Calculated properties

Compound	Space group	System	Theory	Remark	Result
otherwise H-covered Si(110)	-	reaction SiH2Cl2(g) → SiH2Cl* + Cl* (dissociative adsorption) at two bonded surface atoms (bare Ge and bare Ge), 1.25 nm² cell	r2SCAN+rVV10	-	Si-Ge distance at the transition state (a bond that the reaction forms) 2.67 Å; Cl-Ge distance at the transition state (a bond that the reaction forms) 2.40 Å; Si-Cl distance at the transition state (a bond that the reaction breaks) 2.35 Å; lower bound on the transition state's imaginary frequency 129 cm-1
the reaction BH2OC(CF3)(CHC(CF3)(O))* → BHOC(CF3)(CHC(CF3)(O))* + H* on Ir(211)	-	-	r2SCAN+rVV10//rev-vdW-DF2	the same calculation in rev-vdW-DF2 missed its lab check; a bond is so stretched that an adsorbate may be little more than its pieces; the barrier may be far too high, as the path may not begin at the reactant's lowest pose	activation barrier from the adsorbed reactant 0.33 eV
gas-phase reaction MoO2F2 → MoOF2 + O	-	-	ωB97M(2)//PBE0-D3(BJ)	not checked against measurements	reaction enthalpy at 298 K 633.6 kJ/mol
hexagonal MoP (molybdenum monophosphide)	P-6m2, hexagonal	free-standing [10-10] nanowire (d = 0.63 nm), longitudinal transport at 300 K, one 12-atom Mo6P6 unit per period	PBEsol + non-self-consistent spin-orbit coupling on rescaled r2SCAN geometries	not checked against measurements; partly reconstructed from the ideal cut	ballistic conductance (Fermi level shifted by -0.2 eV) 1.99 G₀; ballistic conductance (Fermi level shifted by -0.1 eV) 1.95 G₀; ballistic conductance (Fermi level shifted by +0.1 eV) 1.42 G₀; ballistic conductance (Fermi level shifted by +0.2 eV) 0.918 G₀
the reaction Ru(PF3)5* → Ru(PF3)4* + PF3* on Ru(0001) precovered with 2.5 I per nm²	-	1.59 nm² cell	harmonic transition-state theory on optB88-vdW//rev-vdW-DF2	the same calculation in rev-vdW-DF2 missed its lab check on clean surfaces' barriers; the layer has a lower arrangement that the search missed; the search may have missed a lower arrangement of the layer; the saddle is mainly another motion than the bond's breaking; may be too fast, as any rise to the separated fragments isn't counted; a reactant or product has no intact minimum; further bonds break past the saddle	log10 of the forward rate constant in s⁻¹ (200 °C) 6.3; log10 of the forward rate constant in s⁻¹ (300 °C) 7.2; log10 of the forward rate constant in s⁻¹ (400 °C) 7.8; log10 of the reaction probability per collision from the gas (300 °C, if the layer doesn't block it) -2.8
NiAl(110) (clean surface)	-	surface Al atom (bonded to 6 Ni and 4 Al, and to Cl of the adsorbate; 0.1 Å above the adsorbate-free surface's top heavy atom; one of 2 alike) beside reacted SiCl4 (split into Cl3Si (on Al and Ni) and Cl (on Al and Ni)), adsorbed at an areal density of 1.08/nm²	r2SCAN+rVV10	other products may be lower	shortest bond length Al-Ni 2.45 Å; longest bond length Al-Ni 2.59 Å; shortest bond length Al-Al 2.88 Å; longest bond length Al-Al 3.00 Å; bond length Al-Cl (to the adsorbate) 2.61 Å
Al(CH3)3F* fragmentation step giving Al(CH3)2F* + CH3* on an Rh(111) slab	-	-	r2SCAN+rVV10//rev-vdW-DF2	this method puts whole depositions too far uphill; a bond is so stretched that an adsorbate may be little more than its pieces; a pose with a barely broken bond is lower; the slab's lower magnetic state isn't used	reaction energy (each species adsorbed separately) -1.75 eV
free-standing (101) slab of tetragonal (P42/nmc) HfO2 with 6 cation layers	-	indexed on a 3.6 × 3.6 × 5.2 Å cell, 1×2 cell, bare, doped with 2 Y for Hf and 1 O vacancy per 89 Å² cell, dopants in the middle layers	r2SCAN on r2SCAN+rVV10 geometries	not checked against measurements; the doped film is only metastable	solution energy (taking up bixbyite Y2O3 and giving off monoclinic HfO2) -0.269 eV per Y; magnitude of the change on doping in the vacuum-level step 0.19 eV